RPA@PBEsol run on Al2MoVN4 (P3m1) (remark: doubtful: it includes the strain energy of another functional's geometry) finished: formation energy = -0.79 eV per atom
r2SCAN meta-GGA run on Ag2CdSnTe4 (I-42m) finished: formation energy = -0.27 eV per atom